- α-cristobalite SiO2(101) with 4.9 single silanols per nm², Sb atom (in a molecule with no bond to the surface; bonded to 3 O) of intact adsorbed Sb(OEt)3, coverage 0.61 per nm²: r2SCAN ΔSCF on r2SCAN+rVV10 geometries (remark: not checked against measurements; less sure, as electrons probably drifted into a level that the hole pulls down) core-level Sb 3d5/2 binding-energy shift (relative to Sb bonded to 3 O in gaseous Sb(OEt)3) 0.03 eV, final-state (screening) part of the Sb 3d5/2 shift (relative to Sb bonded to 3 O in gaseous Sb(OEt)3) -0.69 eV